{"formula": "LiPF6", "sg": "R-3", "xc": "r2SCAN+rVV10", "static dielectric constant κ": 4.8}
{"formula": "PbGaI5", "sg": "P4/n", "xc": "r2SCAN, averaged at 300 K", "average effective mass of holes [m₀]": 0.63}